| Crystal | Symmetry | Theory | Remark | Energy of formation [eV per atom] |
|---|---|---|---|---|
| orthorhombic YAgZrS4 | #74 | PET-OMAD-S+D3(BJ) (machine-learned potential) | - | -1.56 |
| hexagonal LaCuO2 | #194 | SevenNet-l3i5 (machine-learned potential) | - | -2.35 |
| tetragonal AgBiOSe | #129 | r2SCAN+D3(BJ) | - | -0.74 |
| monoclinic TiGeO4 | #12 | DFT-r2SCAN | - | -2.52 |
| Zn5S2SeTe2 | R3m | MACE-MPA-0+D3(BJ) (machine-learned potential) | - | -0.58 |
| tetragonal YScSb | #129 | DFT-r2SCAN | - | -1.03 |
| monoclinic scandium phosphate | #13 | DFT-PBEsol | - | -2.68 |
| V2WNb2 | R-3m | DFT-HSE06 | doubtful: it includes the strain energy of another functional's geometry | 0.03 |
| MgHg2Se2Te | Imm2 | DFT-r2SCAN | - | -0.56 |
| Hf2MoSiC4 | P3m1 | optB88-vdW | - | -0.06 |
| monoclinic WNbAs2P2 | #8 | PET-OMAD-S (machine-learned potential) | - | -0.47 |
| monoclinic ordered In0.5Ga0.5AsO4 | #5 | DFT (LDA) | doubtful: it includes the strain energy of another functional's geometry | -1.66 |
| hexagonal SrPtZn | #194 | DFT-r2SCAN | - | -0.78 |
| cubic ordered Ba0.5Sr0.5Y2O4 | #216 | DFT (LDA) | - | -3.65 |
| monoclinic VNi | #11 | DFT-HSE06 | - | -0.08 |
| rhombohedral magnesium metastannate | #155 | DFT-PBEsol | - | -2.19 |
| cubic NaCaCdAs | #216 | DFT-r2SCAN | - | -0.58 |
| monoclinic SnPbSi4C2Ge4 | #8 | DFT-HSE06 | doubtful: it includes the strain energy of another functional's geometry | 0.35 |
| orthorhombic Li2SiS3 | #44 | DFT-PBEsol | - | -1.05 |
| Hg4SnGe3S4 | P3m1 | DFT-PBEsol | - | -0.14 |
| rhombohedral Ga5P4Bi | #160 | DFT (LDA) | - | -0.26 |
| tetragonal ordered Hf0.5Zr0.5Au4 | #83 | N12 | - | -0.38 |
| tetragonal PdAu2Zn | #99 | r2SCAN-L | doubtful: it includes the strain energy of another functional's geometry | -0.24 |
| monoclinic CoFCl | #11 | BEEF-vdW | - | -1.26 |